GeScSbSe2Te2 [No. 119], uniaxial ε_[001] = +2.4%, ε⊥ = 0 by r²SCAN (remark: doubtful) => density of states within about 0.2 eV of the Fermi level 0.125 states/eV per atom
Zn3SeTe2 [I-4m2], -1.2% uniaxial strain along [001] by rev-vdW-DF2 => mean electron mass 0.08 m_e
Hf3Ta2S6Se4 [No. 156] by PBE+D3(BJ) => lattice constant a 3.541 Å, lattice constant c 29.41 Å, density 7.306 g/cm³, mean distance to the nearest neighbour 2.545 Å, shortest distance from S to its first shell of neighbours 2.496 Å, longest distance from S to its first shell of neighbours 2.515 Å
Mg2InAl3O8 [No. 8] by GGA-PBEsol => density 4.223 g/cm³, mean distance to the nearest neighbour 1.909 Å, lattice constant a 16.77 Å, lattice constant b 3.176 Å, lattice constant c 5.536 Å, β of the conventional cell 96.66 °
Sc6BiSb [No. 187] by GGA-PBE => density of states within about 0.2 eV of the Fermi level 1.384 states/eV per atom
SnSiTe [No. 129], ε_biax = +1.6% in the (001) plane by LAK => density of states within about 0.2 eV of the Fermi level 0.367 states/eV per atom
Fe3Au [Pm-3m] by GGA-PBEsol => volume 12.7 Å³/atom
Al3In [No. 139], +2% biaxial strain parallel to (001), zero out-of-plane strain by GGA-PBEsol (remark: without LO-TO splitting) => top optical phonon 237 cm-1